1. silicon (space group Fd-3m), chromium interstitial at the 30° Shockley partial, Burgers vector 1/6⟨112⟩, line along ⟨110⟩, glide plane (111), core structure: glide set, with its core atoms paired along the line, one defect per 15.4 Å of line: dielectric-dependent r²SCAN hybrid on r²SCAN geometries (remark: the same calculation in r2SCAN missed its lab check) defect–dislocation binding energy for q = +1, positive for attraction 0.49 eV
2. gallium arsenide (space group F-43m), C_As at the As core of the 30° Shockley partial dislocation, Burgers vector 1/6⟨112⟩, line along ⟨110⟩, glide plane (111), core structure: glide set, with its core atoms paired along the line, one defect per 16.0 Å of line: HSE06 on r²SCAN geometries (remark: the same calculation in r2SCAN missed its lab check in Si; includes the potential of a charged line, which depends on the cell) defect–dislocation binding energy for q = -1, positive for attraction 0.55 eV